Computed values

Task: estimate the DFT-LDA result for SnGe$_{10}$Si (Pm) (+0.75% shear, axes [001] and [010]).
Answer: D(E) averaged from about 0.4 eV below to about 0.4 eV above E$_F$ 0.057 states/eV per atom, strain energy per atom 0.171 meV per atom and shear component of the stress tensor 0.319 GPa